Computed values

a mean-field microkinetic model on rev-vdW-DF2 (worse than guessing on published processes) gives thermal ALD of CoSi2 on Co/Si-terminated CoSi2(110) from CoCp(CO)2, then SiH2Cl2 (doses: 10 Pa for 2 s then 100 Pa for 10 s, with 5 s purges) (remark: this model missed its lab check; the precursor already loosens a ligand as it lands; the model has no sink for the precursor's carbon, so any that stays limits growth; some by-products' volatility is assumed; saturation is unsure, as dense layers rebuild the surface; no growth of CoSi2, with solid C favoured; that may be false, as this functional puts deposition too far uphill; the cycles swing, perhaps falsely, and their mean is taken) a net GPC (Co, 400 °C) of 0.13 atoms/nm² and a net GPC (Si, 400 °C) of 0.26 atoms/nm². a mean-field microkinetic model on rev-vdW-DF2 (worse than guessing on published processes) gives two-step (AB) thermal ALD of Co on single-crystal Co(0001), A = CoH(PF₃)₄, B = N₂O (doses: 10 Pa for 2 s then 100 Pa for 10 s, with 5 s purges) (remark: this model missed its lab check; may miss an oxide, with no Hubbard U; unlimited, CVD-like growth from an endless supply of gas, with solid Co2P favoured; not yet steady) a net GPC (Co, 200 °C) of 6.4 atoms/nm².